First-principles data

Sr2LaAgSe4 (space group P2/m, #10), neutral Ag vacancy defect, Ag-rich chemical potentials / r2SCAN+rVV10 / ΔEf without atomic relaxation 1.06 eV
IrIn2 (space group Fddd, #70), neutral Ir vacancy defect, Ir-rich chemical potentials / r2SCAN / ΔEf without atomic relaxation 0.99 eV / ΔM_tot 0.0 μB
monoclinic CaGe2O5, neutral O vacancy defect, Wyckoff position 8f (0.19, 0.44, 0.93), in the O-rich limit / r2SCAN / ΔEf without atomic relaxation 4.77 eV / ΔM_tot 0.0 μB
K2Ta3Cl9 (space group C2/m), neutral K vacancy, K-rich / r2SCAN+rVV10 / ΔEf without atomic relaxation 3.48 eV / ΔM_tot 0.9 μB
Y2AlGe3 (space group Pnma, #62), neutral Al vacancy defect, Al-rich chemical potentials / r2SCAN / ΔEf without atomic relaxation 0.95 eV
Sc5TiN6 (space group C2/m), neutral N vacancy, site 8j at 0.24 0.34 0.74, N-rich / r2SCAN / ΔEf without atomic relaxation 4.66 eV / ΔM_tot 0.0 μB
TlEuS2 (space group R-3m, #166), neutral Tl vacancy defect, Tl-rich chemical potentials / r2SCAN+rVV10 / ΔEf without atomic relaxation 2.11 eV / ΔM_tot 0.0 μB
YCoGe (space group Pnma, #62), neutral Co vacancy defect, Co-rich chemical potentials / r2SCAN / ΔEf without atomic relaxation 0.77 eV / ΔM_tot 1.8 μB
La2MnRh3Ge4 (space group P-4m2), neutral La vacancy, La-rich / r2SCAN / ΔEf without atomic relaxation 4.14 eV / ΔM_tot 0.0 μB
V3Sn (space group Pm-3n, #223), neutral vanadium vacancy defect, V-rich chemical potentials / r2SCAN / ΔEf without atomic relaxation 2.03 eV / ΔM_tot 2.9 μB
SmScHgTl (space group F-43m), neutral Sm vacancy, Sm-rich / r2SCAN / ΔEf without atomic relaxation 2.02 eV / change in total magnetization ΔM (4f moments not counted) -2.1 μB
fluorite-type AuIn2, neutral Au vacancy defect, Au-rich chemical potentials / r2SCAN / ΔEf without atomic relaxation 1.60 eV
Nb2CP (space group P63/mmc), neutral Nb vacancy, Nb-rich / r2SCAN / ΔEf without atomic relaxation 3.88 eV / ΔM_tot 0.0 μB
HfCuGe (space group I4/mmm), neutral Hf vacancy, Hf-rich / r2SCAN / ΔEf without atomic relaxation 3.93 eV / ΔM_tot 0.0 μB
YAg2 (space group I4/mmm), neutral Y vacancy, Y-rich / r2SCAN / ΔEf without atomic relaxation 2.87 eV / ΔM_tot 0.0 μB
La2Rh3Si5 (space group Ibam, #72), neutral Rh vacancy defect, 8j, frac. coords. 0.11 0.64 0, μ_Rh at the Rh-rich limit / r2SCAN / ΔEf without atomic relaxation 3.13 eV / ΔM_tot 0.0 μB